Crystal  Symmetry  Case  Theory  Volume [Å³ per atom]
Pt-Ag-Au compound Pt6AgAu  P4/mmm  -  PET-OMat-S (machine-learned potential)  16.1
Rb2MnFeC6N6  Fm-3m  -  GGA-PBEsol  15.1
Nb-Mo-Pt-Al compound NbMo2Pt2Al4  C222  at 4 GPa  PET-OMat-S (machine-learned potential)  15.4
Co-Pt-Ni compound CoPt4Ni3  I4/mmm  at 4.5 GPa  GGA-PBEsol  12.6